CH4N2Se (Pmc21) was studied in r2SCAN+D3(BJ), where its hole eff. mass (directional harmonic avg.) equals 1.125 m₀.
Within PBEsol, Sc4ZrN5 (I4/m) is found to have a DOS near E_F (about ±0.2 eV) of 0.142 states/eV per atom.
plutonium oxyfluoride (P4/nmm) was studied in r2SCAN, where its V/N equals 15.0 A^3/atom.
Within PBEsol, CoSiPt4 (Cmmm) is found to have a DOS near E_F (about ±0.2 eV) of 0.683 states/eV per atom, a spin polarisation near the Fermi level of -24.55 %, a highest spin magnetic moment among all atomic sites of 1.511 μB, a magnetocrystalline anisotropy energy (MAE, easy axis positive) of -0.847 meV/atom, a MAE per unit volume (positive for easy-axis anisotropy) of -9.882 MJ/m³ and an element-resolved orbital moment for the most magnetic element of 0.053 μB.
Within MN12-SX, L12 Pt3Al (-1.6% biaxial strain in the (110) plane) is found to have a calculated band gap of 0.00 eV.
β-tin monosulfide (Cmcm) was studied in mBJ, where its effective mass of electrons equals 0.27 m₀. Measurements on SnS (Pnma) find an electron mass of 0.45 m_e (density-of-states, approximate).
Ta2Cr2AlC3 (P63/mmc) (+1% biaxial strain in the (0001) plane, other dimensions held) was studied in MGGAC, where its calculated band gap equals 0.00 eV.
YCoIr4 (Cmmm) (at 2.5 GPa) was studied in r2SCAN, where its V/N equals 16.2 A^3/atom.
Within r2SCAN, SrTiV2O8 (C2/m) is found to have a V/N of 14.4 A^3/atom.
Co6AlGaSi4 (P6/mmm) was studied in PET-OMat-S (machine-learned potential), where its bulk elastic modulus equals 164 GPa.
scheelite strontium tungstate (-2.4% biaxial strain in the (110) plane) was studied in HSE06, where its V/N equals 14.5 A^3/atom.
Within PBEsol, YCoGe (P63/mmc) is found to have a bulk elastic modulus of 107 GPa.
AgAl2S4 (P-42m) was studied in HSE06 (remark: without LO-TO splitting), where its top zone-centre optical mode equals 443 cm-1.
Nb2Ti3S2Se8 (P3m1) was studied in r2SCAN+rVV10, where its formation energy from the elements equals -1.22 eV per atom.
Within PBEsol, SrScIr2Ga2 (P-3m1) is found to have a V/N of 19.8 A^3/atom.
C7H5NO5 (P-1) (+1.5% biaxial strain in the (001) plane) was studied in N12, where its effective mass of electrons equals 4.06 m₀.